An In atom (bonded to 6 O; 3.96 Å from the defect) at interstitial H (charge -1; as H on metal; nearest metals Zn at 1.7 Å, In at 1.9 Å, Zn at 2.9 Å, In at 2.9 Å and In at 3.4 Å) in low-density amorphous structure of InGaZnO$_{4}$ at 5.53 grams per cubic centimetre was studied in r²SCAN (remark: such values missed their lab check, which had only other elements; a learned potential made the glass; usually not the lowest form at this charge; the sign means little, as η is near 1), where its quadrupole coupling C_Q of ¹¹⁵In equals -145 MHz and its field-gradient asymmetry η equals 0.95.